DFT results

With HSE06-D3//r2SCAN+rVV10, we obtain for Ru(EtCp)2 adsorbed on fluorinated monoclinic ZrO2(-111), with 18.0 F per nm² (coverage 0.75 × 10¹⁴ cm⁻², molecular state) (remark: not checked against measurements; the surface is metastable, as it has a lower form) an energy of adsorption, negative when adsorption is favorable of -0.87 eV.
Calculations on the reaction TaCl2* → TaCl* + Cl* on N-terminated ε-TaN(10-11) with rev-vdW-DF2 (remark: this method missed its lab check) yield an ETS − EIS, with the adsorbed reactant as initial state of 0.22 eV.
With scalar-relativistic PBE0, we obtain for the Ca–Sb pair (neutral atoms, isolated) (pair energy minus the sum of the isolated-atom energies, lowest state found) (remark: not checked against measurements) an E_int at R = 2 Å of 3.493 eV, an E_int at R = 2.2 Å of 1.095 eV, an E_int at R = 2.4 Å of -0.242 eV and an E_int at R = 2.6 Å of -0.921 eV.
Calculations on the CO(a) → C(a) + O(a) step on a NbSi2(10-12) slab with Si termination with rev-vdW-DF2 (remark: not checked against measurements; the surface itself rearranges) yield a reaction energy with each species adsorbed separately of -1.03 eV.
Calculations on the gas-phase reaction GeH(NMe2)3 → Ge(NMe2)3 + H with CCSD(T)//PBE0-D3(BJ) yield a bond-breaking enthalpy at 298 K of 341.4 kJ/mol.
Calculations on a bilayer of α-In2Se3 (fourfold side up) on α-In2Se3 (fourfold side down) in AbBcA AcBbA stacking (under -2% biaxial strain, stacking listed bottom to top, anions in uppercase) with HSE06-D3(BJ) on r2SCAN+rVV10 geometries (remark: not checked against measurements; a layer's own planes slip at some shifts, so it may keep its form only by symmetry; sensitive to the layer spacing, which this method didn't relax) yield a ΔE vs. AbBcA BaCcB stacking of 147.60 meV per unit cell.
With scalar-relativistic LDA, we obtain for the V–Xe pair (neutral atoms, isolated) (lowest state found, head-on (180° c.m. scattering), c.m. energies) (remark: not checked against measurements) a distance of closest approach at 1000 eV of 0.615 angstrom and a distance of closest approach at 3000 eV of 0.4346 angstrom.
With HISS, we obtain for the N_O defect in melt-quenched amorphous InGaZnO4 (quench rate: 270 K/ps) (first coordination shell of the O site before defect formation: Ga 1.90 Å, Zn 1.98 Å, Zn 2.05 Å, In 2.19 Å) (remark: a learned potential made the glass; not checked against measurements, and a related check on crystals missed; one site in one model) a ΔE for filling V_O with ½N2 (q = 0 → -1, EF = E_CBM, negative if favorable) of -1.01 eV and a ΔE for filling V_O with ½N2 (q = +2 → -1, EF = E_CBM, negative if favorable) of -0.58 eV.